According to r2SCAN, Ag$_4$ICl$_3$ [Pm$\bar{3}$m, no. 221] (remark: doubtful: the cell and its end members may not have kept one structure) has an energy of mixing from AgCl and AgI in the Fm-3m structure of 19.07 meV/atom.
At the HSEsol level, Ag$_4$I$_3$Cl [Pm$\bar{3}$m, no. 221] (remark: doubtful: it includes the strain energy of another functional's geometry) shows an energy of mixing from AgCl and AgI in the Fm-3m structure of 18.90 meV/atom.
At the PET-OMat-S (machine-learned potential) level, Ag$_2$ICl [P4/mmm, no. 123] (remark: doubtful: the cell and its end members may not have kept one structure) shows an energy of mixing from AgCl and AgI in the Fm-3m structure of 16.64 meV/atom.